{"formula": "a-InGaZnO4", "case": "O atom (bonded to 2 Ga and 1 Zn; 3.68 Å from the defect) at an O vacancy (charge 0; the missing O was bonded to 2 In, 1 Ga and 1 Zn; nearest metals In at 1.8 Å, Zn at 1.9 Å, Ga at 2.2 Å, In at 2.7 Å and Zn at 3.2 Å)", "xc": "HSE06 on r2SCAN geometries", "remark": "such values missed their lab check; a learned potential made the glass", "quadrupole coupling C_Q of ¹⁷O [MHz]": 5.63}
{"formula": "the gas-phase dissociative ionization e⁻ + GeHMe2Cl → GeHMe2 + Cl⁺ + 2 e⁻", "xc": "PBE0-D3(BJ)//ωB97X-D3(BJ)", "remark": "not checked against measurements", "thermochemical threshold energy at 0 K [eV]": 17.31}
{"formula": "reaction MoCp(CO)2(NO)* → Mo(cyclo[CCHCHCHCH])(CO)2(NO)* + H* on Mo(110) precovered with 1.1 (Cp) per nm²", "case": "supercell area of 1.75 nm²", "xc": "optB88-vdW//rev-vdW-DF2", "remark": "the same calculation in rev-vdW-DF2 missed its lab check on clean surfaces' barriers; the barrier may be too high, as the path starts above the reactants' lowest state; the clean surface's value is doubtful", "energy of the transition state less that on the clean surface, both relative to the gas [eV]": 0.10}
{"formula": "interfacial F in the Rh(111)/SiO2(0001) coincidence interface (crystalline SiO2, α-quartz structure, O-terminated)", "case": "one solute per 0.81 nm² of interface, lattice-matched at 13:4 surface cells with a 13.9° twist, mismatch strain of -1.5% and -1.5% taken up by SiO2", "xc": "GGA-PBEsol", "remark": "the same calculation in r2SCAN missed its lab check; an idealized interface, with no sites tried inside the SiO2; a lower, rearranged form isn't counted; the fracture surfaces are metastable; the bare oxygen-rich face may have a lower form", "Rice-Wang change in the work of separation per solute atom (negative if embrittling) (solute on the Rh fracture surface) [eV]": -2.58}
{"formula": "the aqueous equilibrium [Ca(OH)(H2O)6]⁺ + H2O ⇌ [Ca(OH)2(H2O)6] + H⁺", "xc": "PBE0-D3(BJ)/SMD//B3LYP-D4 with no outer waters and a literature proton hydration energy", "remark": "the same calculation in ωB97M-V/SMD missed its lab check; the method's mean absolute error on like measurements is 4.1 log units", "pKa at 25 °C": 17.3}
{"formula": "SrRuO3/t-PbTiO3 (P4mm)/SrRuO3 (001) junction with RuO2-terminated electrodes at zero bias (short circuit)", "case": "17 cation planes thick, ending in PbO, cubic perovskite SrRuO3 strained to fit the film, abrupt single-domain model, with Ba in place of all the outermost cations at its top interface, polarized away from the top interface", "xc": "LDA on r2SCAN+rVV10 geometries", "remark": "not checked against measurements; sensitive to spin; a band edge is near the Fermi level in r2SCAN+rVV10, so carriers may spill into the film", "out-of-plane electric field in the film (negative if it opposes the polarization) [MV/cm]": -4.0}
{"formula": "gas-phase reaction MoOF4 + SiH(OSiH3)3 → Mo(Si(OSiH3)3)(OH)F4", "case": "second reactant: a molecular model of a hydride; surface modeled: silica", "xc": "PW6B95-D3(BJ)//ωB97X-D3(BJ)", "remark": "not checked against measurements; a species has a lower, rearranged form", "reaction enthalpy at 298 K [kJ/mol]": 74.7}
{"formula": "InCl3 adsorbate on a clean TiN(100) substrate", "case": "molecularly adsorbed at 0.86 per nm²", "xc": "r2SCAN+rVV10", "remark": "partly dissociated, with a bond stretched by over 18%", "net Bader charge on the adsorbate [e]": -1.44, "work function change on adsorption [eV]": 1.34}